When Be2Sn2PAs3 in C2 is calculated with MACE-MPA-0 (machine-learned potential), the arithmetic mean of the Voigt and Reuss shear moduli is 37.81 GPa, the Hill Young's modulus E_H is 95.41 GPa and the Poisson's ratio (Voigt–Reuss–Hill average) is 0.262.

When Fr2ThI6 in P-3m1 is calculated with DFT-PBEsol, the arithmetic mean of the Voigt and Reuss shear moduli is 4.37 GPa, the Hill Young's modulus E_H is 11.49 GPa, the elastic constant C11 is 20.90 GPa, the elastic constant C12 is 7.44 GPa and the elastic constant C13 is 5.04 GPa.

When WNi₁₂Zn₃ in P4/mmm, no. 123 is calculated with PET-OMat-S (machine-learned potential), the arithmetic mean of the Voigt and Reuss shear moduli is 79.62 GPa, the Hill Young's modulus E_H is 208.9 GPa, the elastic constant C11 is 251.8 GPa, the elastic constant C12 is 154.2 GPa, the elastic constant C13 is 153.9 GPa and the elastic constant C33 is 240.0 GPa.

We ran PET-OMat-S (machine-learned potential) on ordered InP₀.₈As₀.₂ in I-4, no. 82 and found that its arithmetic mean of the Voigt and Reuss shear moduli is 30.31 GPa, its Hill Young's modulus E_H is 76.99 GPa, its elastic constant C11 is 89.46 GPa, its elastic constant C12 is 35.15 GPa, its elastic constant C13 is 42.71 GPa and its elastic constant C33 is 82.47 GPa.

We ran PET-MAD-S 1.6 (machine-learned potential) on Sr3SiCl2 in Immm and found that its arithmetic mean of the Voigt and Reuss shear moduli is 16.90 GPa, its Hill Young's modulus E_H is 41.87 GPa, its Poisson's ratio (Voigt–Reuss–Hill average) is 0.239, its longitudinal sound speed in the polycrystalline material is 3.931 km/s, its v_t (polycrystal) is 2.303 km/s and its Debye temperature from elastic constants is 240.9 K.

We ran PET-MAD-S 1.6 (machine-learned potential) on Pd3Ga in P63/mmc and found that its arithmetic mean of the Voigt and Reuss shear moduli is 16.59 GPa, its Hill Young's modulus E_H is 48.03 GPa, its elastic constant C11 is 194.6 GPa, its elastic constant C12 is 133.9 GPa, its elastic constant C13 is 119.0 GPa and its elastic constant C33 is 236.2 GPa.

When BaPbHgO2Br2 in Cm is calculated with DFT-PBEsol, the arithmetic mean of the Voigt and Reuss shear moduli is 14.69 GPa, the Hill Young's modulus E_H is 38.68 GPa, the Poisson's ratio (Voigt–Reuss–Hill average) is 0.316, the longitudinal sound speed in the polycrystalline material is 2.753 km/s and the v_t (polycrystal) is 1.428 km/s.

We ran SevenNet-0 (machine-learned potential) on CoPt₃Ni₃ in Imm2, no. 44 and found that its arithmetic mean of the Voigt and Reuss shear moduli is 62.38 GPa, its Hill Young's modulus E_H is 170.9 GPa, its Poisson's ratio (Voigt–Reuss–Hill average) is 0.369, its longitudinal sound speed in the polycrystalline material is 4.513 km/s, its v_t (polycrystal) is 2.054 km/s and its Debye temperature from elastic constants is 292.0 K.